Computed values

Crystal, Symmetry, Functional, Result
Y3Mg3RhIrCu, P-6, r2SCAN, "bare Drude plasma energy 3.30 eV; minimum principal-axis bare plasma energy ħω_p,min 2.74 eV; LSPR quality factor −ε′/ε″ (λ = 633 nm) 0.24; opaque-surface solar absorptance α_sol 36 %; fraction of daylight transmitted by a 10-nm-thick film 24 %; mean ε2 over 800–2500 nm (interband only, no Drude term) 44"
AuIr3Y2Si4, #115, r2SCAN, "bare Drude plasma energy 4.30 eV; minimum principal-axis bare plasma energy ħω_p,min 2.35 eV; lowest plasmon energy 18.72 eV; LSPR quality factor −ε′/ε″ (λ = 633 nm) 0.35; opaque-surface solar absorptance α_sol 41 %; fraction of daylight transmitted by a 10-nm-thick film 38 %"
Sc3GaO, C2/m, r2SCAN, "bare Drude plasma energy 2.36 eV; minimum principal-axis bare plasma energy ħω_p,min 1.76 eV; lowest plasmon energy 13.90 eV; opaque-surface solar absorptance α_sol 48 %; fraction of daylight transmitted by a 10-nm-thick film 30 %; width of the hyperbolic region 0.00 eV"
Ga2Mg8Si, #12, r2SCAN, "bare Drude plasma energy 5.23 eV; minimum principal-axis bare plasma energy ħω_p,min 4.94 eV; lowest plasmon energy 12.55 eV; LSPR quality factor −ε′/ε″ (λ = 633 nm) 0.29; opaque-surface solar absorptance α_sol 31 %; fraction of daylight transmitted by a 10-nm-thick film 10 %"
PtIr3Sr2Sb4, #115, r2SCAN, "bare Drude plasma energy 4.10 eV; minimum principal-axis bare plasma energy ħω_p,min 2.32 eV; lowest plasmon energy 15.26 eV; LSPR quality factor −ε′/ε″ (λ = 633 nm) 0.40; opaque-surface solar absorptance α_sol 43 %; fraction of daylight transmitted by a 10-nm-thick film 43 %"
In2Au3Li3, #160, r2SCAN, "bare Drude plasma energy 6.48 eV; minimum principal-axis bare plasma energy ħω_p,min 5.66 eV; lowest plasmon energy 8.58 eV; LSPR quality factor −ε′/ε″ (λ = 633 nm) 0.79; opaque-surface solar absorptance α_sol 24 %; fraction of daylight transmitted by a 10-nm-thick film 28 %"
Ni9CeSi4, #140, r2SCAN, "bare Drude plasma energy 2.35 eV; minimum principal-axis bare plasma energy ħω_p,min 1.98 eV; lowest plasmon energy 17.57 eV; LSPR quality factor −ε′/ε″ (λ = 633 nm) 0.21; opaque-surface solar absorptance α_sol 39 %; fraction of daylight transmitted by a 10-nm-thick film 31 %"
NiRu3Al4, Pmmm, r2SCAN, "bare Drude plasma energy 5.36 eV; minimum principal-axis bare plasma energy ħω_p,min 4.98 eV; lowest plasmon energy 23.27 eV; opaque-surface solar absorptance α_sol 42 %; fraction of daylight transmitted by a 10-nm-thick film 35 %; width of the hyperbolic region 0.00 eV"
Ga3AgLa, #119, r2SCAN, "bare Drude plasma energy 4.43 eV; minimum principal-axis bare plasma energy ħω_p,min 4.04 eV; lowest plasmon energy 13.31 eV; opaque-surface solar absorptance α_sol 41 %; fraction of daylight transmitted by a 10-nm-thick film 17 %; width of the hyperbolic region 0.00 eV"
CrSbS2, #166, r2SCAN, "bare Drude plasma energy 4.91 eV; minimum principal-axis bare plasma energy ħω_p,min 1.10 eV; lowest plasmon energy 19.85 eV; interband absorption edge 0.73 eV; opaque-surface solar absorptance α_sol 49 %; fraction of daylight transmitted by a 10-nm-thick film 35 %"
Ca2Pt3, Cmce, r2SCAN, "bare Drude plasma energy 3.51 eV; minimum principal-axis bare plasma energy ħω_p,min 2.31 eV; lowest plasmon energy 8.04 eV; opaque-surface solar absorptance α_sol 50 %; fraction of daylight transmitted by a 10-nm-thick film 32 %; width of the hyperbolic region 0.00 eV"
Pd4MgSrSb2, #166, r2SCAN, "bare Drude plasma energy 4.51 eV; minimum principal-axis bare plasma energy ħω_p,min 1.73 eV; lowest plasmon energy 12.04 eV; opaque-surface solar absorptance α_sol 43 %; fraction of daylight transmitted by a 10-nm-thick film 32 %; width of the hyperbolic region 0.43 eV"
SnOsPa, #189, r2SCAN, "bare Drude plasma energy 1.87 eV; minimum principal-axis bare plasma energy ħω_p,min 1.47 eV; lowest plasmon energy 16.41 eV; opaque-surface solar absorptance α_sol 47 %; fraction of daylight transmitted by a 10-nm-thick film 17 %; width of the hyperbolic region 0.00 eV"
Ir3Zr2Y, #123, r2SCAN, "bare Drude plasma energy 4.72 eV; minimum principal-axis bare plasma energy ħω_p,min 4.36 eV; lowest plasmon energy 13.54 eV; LSPR quality factor −ε′/ε″ (λ = 633 nm) 0.01; opaque-surface solar absorptance α_sol 43 %; fraction of daylight transmitted by a 10-nm-thick film 30 %"
Zn3AgMg2, #166, r2SCAN, "bare Drude plasma energy 6.45 eV; minimum principal-axis bare plasma energy ħω_p,min 6.34 eV; lowest plasmon energy 11.30 eV; LSPR quality factor −ε′/ε″ (λ = 633 nm) 0.72; opaque-surface solar absorptance α_sol 25 %; fraction of daylight transmitted by a 10-nm-thick film 14 %"
UGeSe, #139, r2SCAN, "bare Drude plasma energy 1.55 eV; minimum principal-axis bare plasma energy ħω_p,min 0.92 eV; lowest plasmon energy 17.76 eV; opaque-surface solar absorptance α_sol 53 %; fraction of daylight transmitted by a 10-nm-thick film 42 %; width of the hyperbolic region 0.00 eV"
AlPd2La2, #127, r2SCAN, "bare Drude plasma energy 3.45 eV; minimum principal-axis bare plasma energy ħω_p,min 3.27 eV; lowest plasmon energy 11.76 eV; LSPR quality factor −ε′/ε″ (λ = 633 nm) 0.24; opaque-surface solar absorptance α_sol 42 %; fraction of daylight transmitted by a 10-nm-thick film 32 %"
Au2Sr3, #148, r2SCAN, "bare Drude plasma energy 2.34 eV; minimum principal-axis bare plasma energy ħω_p,min 2.09 eV; lowest plasmon energy 7.95 eV; LSPR quality factor −ε′/ε″ (λ = 633 nm) 1.1; opaque-surface solar absorptance α_sol 35 %; fraction of daylight transmitted by a 10-nm-thick film 50 %"
Pd6CaSb, #123, r2SCAN, "bare Drude plasma energy 3.91 eV; minimum principal-axis bare plasma energy ħω_p,min 3.62 eV; lowest plasmon energy 9.95 eV; LSPR quality factor −ε′/ε″ (λ = 633 nm) 0.16; opaque-surface solar absorptance α_sol 40 %; fraction of daylight transmitted by a 10-nm-thick film 21 %"
Al10Rh2Sr, #63, r2SCAN, "bare Drude plasma energy 2.81 eV; minimum principal-axis bare plasma energy ħω_p,min 2.65 eV; lowest plasmon energy 16.18 eV; opaque-surface solar absorptance α_sol 38 %; fraction of daylight transmitted by a 10-nm-thick film 13 %; width of the hyperbolic region 0.00 eV"
InRhRuSc, #47, r2SCAN, "bare Drude plasma energy 4.66 eV; minimum principal-axis bare plasma energy ħω_p,min 4.55 eV; lowest plasmon energy 12.54 eV; opaque-surface solar absorptance α_sol 48 %; fraction of daylight transmitted by a 10-nm-thick film 27 %; width of the hyperbolic region 0.00 eV"
ordered Zr0.5Ti0.5Sb0.5P0.5, #186, r2SCAN, "bare Drude plasma energy 2.30 eV; minimum principal-axis bare plasma energy ħω_p,min 2.15 eV; lowest plasmon energy 18.41 eV; opaque-surface solar absorptance α_sol 48 %; fraction of daylight transmitted by a 10-nm-thick film 27 %; width of the hyperbolic region 0.00 eV"
YScZr2N4, Imma, r2SCAN, "bare Drude plasma energy 5.82 eV; minimum principal-axis bare plasma energy ħω_p,min 5.57 eV; lowest plasmon energy 2.37 eV; energy width of the transparent range above the plasmon 0.43 eV; LSPR quality factor −ε′/ε″ (λ = 633 nm) 4.2; opaque-surface solar absorptance α_sol 31 %"
Cu4La3P4F2, #139, r2SCAN, "bare Drude plasma energy 1.98 eV; minimum principal-axis bare plasma energy ħω_p,min 0.35 eV; lowest plasmon energy 14.69 eV; opaque-surface solar absorptance α_sol 58 %; fraction of daylight transmitted by a 10-nm-thick film 31 %; width of the hyperbolic region 0.00 eV"